{"formula": "Ca₂Cd₃Cu₂", "sg": "C2/m, monoclinic", "case": "+1.6% biaxial strain in the (001) plane", "xc": "PET-OMat-S (machine-learned potential)", "cell volume per atom [Å3/atom]": 22.6}
{"formula": "AlTeS", "sg": "P2₁/c, monoclinic", "xc": "r²SCAN", "remark": "doubtful", "electronic DOS in a window of about ±0.4 eV centered on the Fermi energy [states/eV per atom]": 0.179}